First-principles data

Crystal; Space group; System; Method; Result
SbTe; P-3m1; scandium at the antimony position (site 1 of 3), 1 out of 18; r²SCAN+rVV10; "unit-cell edge length a 4.294 angstrom; unit-cell edge length c 24.37 angstrom; mean dopant–neighbour distance over the 6 closest atoms 2.966 angstrom; ΔV/V (per-atom volumes) 0.011 %"
Na4NpO5; I4/m; F substituting for O (6-fold site), 1 in 15; DFT (PBEsol); "unit-cell edge length a 7.483 angstrom; unit-cell edge length c 4.674 angstrom; mean dopant–neighbour distance over the 6 closest atoms 2.431 angstrom; ΔV/V (per-atom volumes) 0.654 %"
ordered Sn0.5Ge0.25Si0.25; P-6m2; antimony at the silicon position, 1 out of 8; DFT (r2SCAN); "unit-cell edge length a 4.321 angstrom; unit-cell edge length c 14.13 angstrom; mean dopant–neighbour distance over the 4 closest atoms 2.779 angstrom; ΔV/V (per-atom volumes) 2.132 %"
LaPd4Ga; Cmmm; -; DFT (r2SCAN); "unit-cell edge length a 5.605 angstrom; unit cell dimension b 8.745 angstrom; unit-cell edge length c 4.442 angstrom"
Pt2Ge; P31m; -; DFT (r2SCAN); "unit-cell edge length a 6.718 angstrom; unit-cell edge length c 3.563 angstrom"
Mg3Zr4; P63/m; aluminum at the magnesium position, 1 out of 12; DFT (r2SCAN); "unit-cell edge length a 8.530 angstrom; unit-cell edge length c 4.992 angstrom; mean dopant–neighbour distance over the 12 closest atoms 3.124 angstrom; ΔV/V (per-atom volumes) -1.148 %"
palladium(II) selenide (PdSe); P42/m; calcium at the palladium position (site 2 of 3), 1 out of 16; DFT (r2SCAN); "unit-cell edge length a 6.863 angstrom; unit-cell edge length c 6.973 angstrom; mean dopant–neighbour distance over the 4 closest atoms 2.808 angstrom; ΔV/V (per-atom volumes) 2.373 %"
GaGeSb; P-3m1; Si substituting for Ge, 1 in 8; DFT (r2SCAN); "unit-cell edge length a 4.227 angstrom; unit-cell edge length c 10.40 angstrom; mean dopant–neighbour distance over the 4 closest atoms 2.532 angstrom; ΔV/V (per-atom volumes) -0.608 %"